r²SCAN run on Ca3IrO6 [P21/c] finished: average QTAIM atomic volume of Ca = 11.6 Å3, average QTAIM atomic volume of Ir = 10.4 Å3, average QTAIM atomic volume of O = 13.7 Å3
r²SCAN run on Al8 Fe4 Yb1 [No. 139] finished: average QTAIM atomic volume of Yb = 15.1 Å3, average QTAIM atomic volume of Fe = 20.2 Å3, average QTAIM atomic volume of Al = 11.7 Å3
r²SCAN run on Zn4O3S [I-42m] finished: average QTAIM atomic volume of Zn = 11.0 Å3, average QTAIM atomic volume of O = 13.3 Å3, average QTAIM atomic volume of S = 23.2 Å3
r²SCAN run on As3 Ca2 Cu2 [No. 63] finished: average QTAIM atomic volume of Ca = 13.8 Å3, average QTAIM atomic volume of Cu = 14.2 Å3, average QTAIM atomic volume of As = 27.7 Å3
r²SCAN run on Ti6GeTe2 [P-62m] finished: average QTAIM atomic volume of Ti = 13.0 Å3, average QTAIM atomic volume of Ge = 23.4 Å3, average QTAIM atomic volume of Te = 30.1 Å3
r²SCAN+rVV10 run on C14H10F4N2O4 [No. 2] finished: average QTAIM atomic volume of C = 8.1 Å3, average QTAIM atomic volume of H = 5.0 Å3, average QTAIM atomic volume of O = 16.6 Å3, average QTAIM atomic volume of N = 13.9 Å3, average QTAIM atomic volume of F = 15.0 Å3
r²SCAN run on Rh1 Ta1 Ti1 [No. 63] finished: average QTAIM atomic volume of Ti = 10.0 Å3, average QTAIM atomic volume of Ta = 17.0 Å3, average QTAIM atomic volume of Rh = 20.6 Å3
r²SCAN run on Ag2 Ba1 Sn2 [No. 129] finished: average QTAIM atomic volume of Ba = 28.0 Å3, average QTAIM atomic volume of Ag = 24.6 Å3, average QTAIM atomic volume of Sn = 28.6 Å3
r²SCAN run on Y6Au2S [P21/c] finished: average QTAIM atomic volume of Y = 22.2 Å3, average QTAIM atomic volume of Au = 42.7 Å3, average QTAIM atomic volume of S = 26.5 Å3
r²SCAN run on ZrCoAl [P-62m] finished: average QTAIM atomic volume of Zr = 14.3 Å3, average QTAIM atomic volume of Co = 21.7 Å3, average QTAIM atomic volume of Al = 11.2 Å3
r²SCAN+U run on Cs2U3MoO12 [R-3m] finished: average QTAIM atomic volume of Cs = 40.7 Å3, average QTAIM atomic volume of U = 14.3 Å3, average QTAIM atomic volume of Mo = 10.4 Å3, average QTAIM atomic volume of O = 16.3 Å3
r²SCAN+U run on Cr1 O8 Pa1 Sb2 [No. 65] finished: average QTAIM atomic volume of Cr = 8.5 Å3, average QTAIM atomic volume of Pa = 15.9 Å3, average QTAIM atomic volume of Sb = 12.1 Å3, average QTAIM atomic volume of O = 13.5 Å3
r²SCAN run on Ho2 In1 Pd2 [No. 127] finished: average QTAIM atomic volume of Ho = 16.3 Å3, average QTAIM atomic volume of Pd = 23.9 Å3, average QTAIM atomic volume of In = 26.8 Å3
r²SCAN run on B3 Cr1 Fe1 [No. 63] finished: average QTAIM atomic volume of Cr = 8.1 Å3, average QTAIM atomic volume of Fe = 9.0 Å3, average QTAIM atomic volume of B = 7.4 Å3
r²SCAN run on Ag1 Al1 F6 K1 [No. 5] finished: average QTAIM atomic volume of K = 20.5 Å3, average QTAIM atomic volume of Ag = 16.3 Å3, average QTAIM atomic volume of Al = 3.0 Å3, average QTAIM atomic volume of F = 15.9 Å3
r²SCAN+rVV10 run on Br6 In1 K1 Sr1 [No. 163] finished: average QTAIM atomic volume of K = 22.2 Å3, average QTAIM atomic volume of Sr = 19.8 Å3, average QTAIM atomic volume of In = 15.2 Å3, average QTAIM atomic volume of Br = 42.7 Å3
r²SCAN run on Sr4PtZn3 [Pmm2] finished: average QTAIM atomic volume of Sr = 23.6 Å3, average QTAIM atomic volume of Pt = 39.7 Å3, average QTAIM atomic volume of Zn = 35.0 Å3
r²SCAN+rVV10 run on Fr2 I6 Li1 Yb1 [No. 225] finished: average QTAIM atomic volume of Fr = 45.6 Å3, average QTAIM atomic volume of Li = 4.1 Å3, average QTAIM atomic volume of Yb = 15.9 Å3, average QTAIM atomic volume of I = 50.9 Å3
r²SCAN+rVV10 run on CsScAmSe5 [Cmcm] finished: average QTAIM atomic volume of Cs = 35.5 Å3, average QTAIM atomic volume of Sc = 10.8 Å3, average QTAIM atomic volume of Am = 19.4 Å3, average QTAIM atomic volume of Se = 32.7 Å3
r²SCAN+U run on Hf1 O6 V2 [No. 8] finished: average QTAIM atomic volume of Hf = 10.1 Å3, average QTAIM atomic volume of V = 7.1 Å3, average QTAIM atomic volume of O = 12.8 Å3
r²SCAN+rVV10 run on C10H8Cl2N2OSV [No. 2] finished: average QTAIM atomic volume of Cl = 31.9 Å3
r²SCAN run on Ca1 N2 Sn1 [No. 33] finished: average QTAIM atomic volume of Ca = 13.4 Å3, average QTAIM atomic volume of Sn = 15.2 Å3, average QTAIM atomic volume of N = 18.7 Å3
r²SCAN run on As4 La2 Rh3 V1 [No. 115] finished: average QTAIM atomic volume of La = 21.2 Å3, average QTAIM atomic volume of V = 12.8 Å3, average QTAIM atomic volume of Rh = 19.0 Å3, average QTAIM atomic volume of As = 19.4 Å3
r²SCAN+U run on Ca1 Cd1 F6 Fe1 [No. 102] finished: average QTAIM atomic volume of Ca = 11.8 Å3, average QTAIM atomic volume of Cd = 14.6 Å3, average QTAIM atomic volume of Fe = 10.0 Å3, average QTAIM atomic volume of F = 15.5 Å3
r²SCAN run on Au1 Ba1 [No. 63] finished: average QTAIM atomic volume of Ba = 30.0 Å3, average QTAIM atomic volume of Au = 37.5 Å3
r²SCAN run on B2 Co2 Rh1 Y1 [No. 65] finished: average QTAIM atomic volume of Y = 13.3 Å3, average QTAIM atomic volume of Co = 11.5 Å3, average QTAIM atomic volume of Rh = 15.9 Å3, average QTAIM atomic volume of B = 8.5 Å3
r²SCAN run on In2 Ni2 Zn1 [No. 164] finished: average QTAIM atomic volume of Ni = 13.9 Å3, average QTAIM atomic volume of Zn = 13.7 Å3, average QTAIM atomic volume of In = 19.4 Å3
r²SCAN run on Hf1 K4 O4 [No. 2] finished: average QTAIM atomic volume of K = 20.8 Å3, average QTAIM atomic volume of Hf = 13.5 Å3, average QTAIM atomic volume of O = 20.7 Å3
r²SCAN run on Y3Zr3TaN8 [R-3m] finished: average QTAIM atomic volume of Y = 13.0 Å3, average QTAIM atomic volume of Zr = 11.4 Å3, average QTAIM atomic volume of Ta = 9.8 Å3, average QTAIM atomic volume of N = 15.0 Å3
r²SCAN+rVV10 run on C11H13Cl2N3O8 [No. 4] finished: average QTAIM atomic volume of C = 10.1 Å3, average QTAIM atomic volume of H = 4.9 Å3, average QTAIM atomic volume of O = 16.8 Å3, average QTAIM atomic volume of N = 13.2 Å3, average QTAIM atomic volume of Cl = 5.5 Å3
r²SCAN run on Ga1 Ni8 Pt3 [No. 8] finished: average QTAIM atomic volume of Ni = 10.7 Å3, average QTAIM atomic volume of Pt = 16.5 Å3, average QTAIM atomic volume of Ga = 10.9 Å3
r²SCAN+rVV10 run on C15H24Cl2FeN24O8 [No. 146] finished: average QTAIM atomic volume of Fe = 8.1 Å3, average QTAIM atomic volume of C = 8.3 Å3, average QTAIM atomic volume of O = 18.2 Å3, average QTAIM atomic volume of N = 11.3 Å3, average QTAIM atomic volume of H = 5.6 Å3, average QTAIM atomic volume of Cl = 5.5 Å3